{"formula": "HfO2(-111) (monoclinic, hydroxylated, 2.3 terminal OH nm⁻² + 2.3 bridging OH nm⁻²)", "case": "Cl atom (bonded to Si, and to Hf of the surface) of intact adsorbed SiMe3Cl, coverage 0.76 per nm²", "xc": "r²SCAN+rVV10", "remark": "at best metastable, as a reacted form is lower", "interatomic distance between bonded Cl and Si atoms [Å]": 2.14, "distance from adsorbate Cl to the bonded surface Hf atom [Å]": 2.85, "vertical distance above the highest heavy atom of the adsorbate-free surface [Å]": 1.2}
{"formula": "clean (010) face of orthorhombic NiSi (Pnma, shortest axis b)", "case": "Cl atom (bonded to Si of the surface) of reacted SiCl2 (split into ClSi (on Ni and Si) and Cl (on Si)), coverage 0.89 per nm²", "xc": "r²SCAN+rVV10", "remark": "the thin slab distorts; the surface is metastable, as it has a lower form; other products may be lower", "distance from adsorbate Cl to the bonded surface Si atom [Å]": 2.09, "vertical distance above the highest heavy atom of the adsorbate-free surface [Å]": 2.0}
{"formula": "clean (110) surface of tungsten", "case": "Cl atom (in ClSi; bonded to Si) of reacted Si2Cl6 (split into ClSi (on W), Cl2Si (on W) and 3 × Cl (on W)), coverage 0.88 per nm²", "xc": "r²SCAN+rVV10", "remark": "other products may be lower", "interatomic distance between bonded Cl and Si atoms [Å]": 2.05, "vertical distance above the highest heavy atom of the adsorbate-free surface [Å]": 3.9}
{"formula": "(111)-oriented CoSi2 with a bare surface ending in the atomic planes Si, Co, Si", "case": "Cl atom (bonded to Si of the surface) of reacted TaCl5 (split into Cl3Ta (on Co and Si), Cl (on Si) and Cl (on Co and Si)), coverage 0.91 per nm²", "xc": "r²SCAN+rVV10", "remark": "other products may be lower", "distance from adsorbate Cl to the bonded surface Si atom [Å]": 2.08, "vertical distance above the highest heavy atom of the adsorbate-free surface [Å]": 2.8}
{"formula": "clean C54 TiSi2(001) surface", "case": "Cl atom (bonded to Si; one of 2 alike) of intact adsorbed SiH2Cl2, coverage 0.64 per nm²", "xc": "r²SCAN+rVV10", "remark": "the thin slab distorts; the surface is metastable, as it has a lower form; at best metastable, as a reacted form is lower", "interatomic distance between bonded Cl and Si atoms [Å]": 2.11, "vertical distance above the highest heavy atom of the adsorbate-free surface [Å]": 3.3}
{"formula": "clean (111) surface of iridium", "case": "Cl atom (in ClSi; bonded to Si) of reacted SiCl2 (split into ClSi (on Ir) and Cl (on Ir)), coverage 0.98 per nm²", "xc": "r²SCAN+rVV10", "remark": "other products may be lower", "interatomic distance between bonded Cl and Si atoms [Å]": 2.02, "vertical distance above the highest heavy atom of the adsorbate-free surface [Å]": 3.7}
{"formula": "p(2×2) asymmetric-dimer reconstruction of clean Si(100)", "case": "Cl atom (bonded to Si of the surface) of reacted SiCl2 (split into ClSi (on Si) and Cl (on Si)), coverage 0.85 per nm²", "xc": "r²SCAN+rVV10", "remark": "other products may be lower", "distance from adsorbate Cl to the bonded surface Si atom [Å]": 2.08, "vertical distance above the highest heavy atom of the adsorbate-free surface [Å]": 1.6}
{"formula": "(101)-oriented α-cristobalite SiO2 with surface concentrations of 2.4 × 10¹⁴ OSi(CH3)3/cm² and 2.4 × 10¹⁴ OH/cm²", "case": "Cl atom (bonded to Si of the surface) of reacted BCl3 (split into CH3BCl2 (with CH3 from the slab, with no bond to the surface) and Cl (on Si)), coverage 0.61 per nm²", "xc": "r²SCAN+rVV10", "remark": "one of several forms of this termination; other products may be lower", "distance from adsorbate Cl to the bonded surface Si atom [Å]": 2.08, "vertical distance above the highest heavy atom of the adsorbate-free surface [Å]": -0.7}
{"formula": "hydroxylated α-Al2O3(0001) surface with 15.3 bridging OH groups per nm²", "case": "Cl atom (bonded to Si; accepting an H bond from O; one of 2 alike) of intact adsorbed SiCl2, coverage 0.73 per nm²", "xc": "r²SCAN+rVV10", "interatomic distance between bonded Cl and Si atoms [Å]": 2.17, "acceptor···H separation in the H bond accepted from O–H [Å]": 2.32, "vertical distance above the highest heavy atom of the adsorbate-free surface [Å]": 2.7}
{"formula": "clean (111) surface of copper", "case": "Cl atom (in C2H6ClSi; bonded to Si, and to Cu of the surface) of reacted SiMe2Cl2 (split into C2H6ClSi (on Cu) and Cl (on Cu)), coverage 1.14 per nm²", "xc": "r²SCAN+rVV10", "remark": "other products may be lower", "interatomic distance between bonded Cl and Si atoms [Å]": 2.18, "distance from adsorbate Cl to the bonded surface Cu atom [Å]": 2.54, "vertical distance above the highest heavy atom of the adsorbate-free surface [Å]": 2.6}
{"formula": "hydroxylated monoclinic ZrO2(-111), with 4.5 bridging OH per nm²", "case": "Cl atom (in Cl2HSi; bonded to Si) of reacted SiHCl3 (split into Cl2HSi (on O and Zr) and Cl (on Zr)), coverage 0.75 per nm²", "xc": "r²SCAN+rVV10", "remark": "other products may be lower", "interatomic distance between bonded Cl and Si atoms [Å]": 2.15, "vertical distance above the highest heavy atom of the adsorbate-free surface [Å]": 3.1}
{"formula": "clean (0001) surface of ruthenium", "case": "Cl atom (in CH3Cl2Si; bonded to Si, and to Ru of the surface; one of 2 alike) of reacted SiMeCl3 (split into CH3Cl2Si (on Ru) and Cl (on Ru)), coverage 0.99 per nm²", "xc": "r²SCAN+rVV10", "remark": "other products may be lower", "interatomic distance between bonded Cl and Si atoms [Å]": 2.20, "distance from adsorbate Cl to the bonded surface Ru atom [Å]": 2.52, "vertical distance above the highest heavy atom of the adsorbate-free surface [Å]": 2.5}
{"formula": "β-Si3N4(0001) with 6.0 NH2 and 6.0 NH per nm²", "case": "Cl atom (in ClHSi; bonded to Si; accepting 2 H bonds from N) of the adsorbed product of the step N-H* + N-SiHCl2* → (N)2SiHCl* + HCl (earlier: SiHCl3 binds at N-H and loses Cl as HCl), coverage 0.67 per nm²", "xc": "r²SCAN+rVV10", "remark": "the product may have lower forms", "interatomic distance between bonded Cl and Si atoms [Å]": 2.11, "closest H···acceptor contact distance in hydrogen bonds received from N–H groups [Å]": 2.52, "vertical distance above the highest heavy atom of the adsorbate-free surface [Å]": 1.8}
{"formula": "clean (10-10) surface of GaN", "case": "Cl atom (in C2H6ClSi; bonded to Si, and to Ga of the surface) of reacted SiMe3Cl (split into C2H6ClSi (on Ga and N) and CH3 (on Ga)), coverage 1.01 per nm²", "xc": "r²SCAN+rVV10", "remark": "other products may be lower", "interatomic distance between bonded Cl and Si atoms [Å]": 2.20, "distance from adsorbate Cl to the bonded surface Ga atom [Å]": 2.41, "vertical distance above the highest heavy atom of the adsorbate-free surface [Å]": 2.1}
{"formula": "clean (110) surface of RuAl", "case": "Cl atom (in ClSi; bonded to Si) of reacted SiCl2 (split into ClSi (on Al and Ru) and Cl (on Al and Ru)), coverage 1.00 per nm²", "xc": "r²SCAN+rVV10", "remark": "other products may be lower", "interatomic distance between bonded Cl and Si atoms [Å]": 2.05, "vertical distance above the highest heavy atom of the adsorbate-free surface [Å]": 3.8}
{"formula": "clean (100) surface of TiN", "case": "Cl atom (bonded to Si, and to Ti of the surface; one of 4 alike) of intact adsorbed SiCl4, coverage 0.86 per nm²", "xc": "r²SCAN+rVV10", "remark": "at best metastable, as a reacted form is lower", "interatomic distance between bonded Cl and Si atoms [Å]": 2.22, "distance from adsorbate Cl to the bonded surface Ti atom [Å]": 2.60, "vertical distance above the highest heavy atom of the adsorbate-free surface [Å]": 2.5}
{"formula": "pristine am-InGaZnO4 surface", "case": "Cl atom (bonded to Si, and to In of the surface) of intact adsorbed Si2Cl6, coverage 0.86 per nm²", "xc": "r²SCAN+rVV10", "remark": "one small patch, and a learned potential made the glass; at best metastable, as a reacted form is lower", "interatomic distance between bonded Cl and Si atoms [Å]": 2.15, "distance from adsorbate Cl to the bonded surface In atom [Å]": 2.74, "vertical distance above the highest heavy atom of the adsorbate-free surface [Å]": 0.8}